Calculated properties

Mn3Pt in #221, rhenium substituting for manganese, 1 of 24 replaced by r2SCAN meta-GGA (remark: doubtful) → DOS within ~0.4 eV of E_F 0.892 states/eV per atom, spin polarization near the Fermi level 7.45 %, largest single-site spin moment (m_max) 3.534 μB